an additional C atom in a-Ti42C17N41 (one amorphous cell, bottleneck saddle of the minimum-barrier percolation path, C 1.36 Å, Ti 2.00 Å, Ti 2.01 Å, Ti 2.22 Å nearby, zero-point energy excluded) was studied in r2SCAN (remark: not checked against measurements; the glass itself settled at a saddle, which makes this unsure; a most stable site has a host atom moved to another place, and a lower one may have been missed; an unconverged hop may be higher; exchange with the host's own atoms wasn't searched, and may be easier; for H in metallic glasses such barriers are mostly above the measured ones; a learned potential made the glass), where its diffusion activation energy ED equals 3.58 eV.
an additional Ar atom in a-MoN (ensemble average over cells, no zero-point contribution) was studied in r2SCAN (remark: not checked against measurements; the glass itself settled at a site, which makes this unsure; a saddle's energy may be too low, if the glass itself settled; a most stable site has a host atom moved to another place, and a lower one may have been missed; leaves out a cell with no converged saddle; for H in metallic glasses such barriers are mostly above the measured ones; a learned potential made the glass), where its diffusion activation energy ED equals 5.06 eV.
Within PBEsol on rescaled r²SCAN geometries, an additional C atom in a-Ti47N33O20 (in one cell, at the highest saddle of the easiest endless path, with nearby atoms N 1.89, Ti 2.02, N 2.04, Ti 2.08, Ti 2.16, Ti 2.22, Ti 2.58 Å away, without zero-point energy) (remark: not checked against measurements; a site's energy may be too low, if the glass itself settled; a most stable site has a host atom moved to another place, and a lower one may have been missed; an unconverged hop may be higher; for H in metallic glasses such barriers are mostly above the measured ones; a learned potential made the glass) is found to have a diffusion activation energy ED of 4.88 eV.
an additional S atom in a-WN (ensemble average over cells, no zero-point contribution) was studied in RPBE on rescaled r²SCAN geometries (remark: not checked against measurements; an unconverged hop may be higher; the glass itself settled at a site, which makes this unsure; a most stable site has a host atom moved to another place, and a lower one may have been missed; for H in metallic glasses such barriers are mostly above the measured ones; a learned potential made the glass), where its diffusion activation energy ED equals 4.51 eV.